Calculated properties

At the DFT-PBEsol level, Sr2CdGeN (P2_1/m) shows an E_f of -0.49 eV atom⁻¹. According to DFT-r2SCAN, Sn3STe2 (Cm) has an E_f of -0.30 eV atom⁻¹. According to PET-OMAD-S+D3(BJ) (machine-learned potential), P3Cl14Br (I4/m) has an E_f of -0.75 eV atom⁻¹. At the vdW-DF-C09 level, HfZrSi2 (P4/mmm) shows an E_f of -0.69 eV atom⁻¹.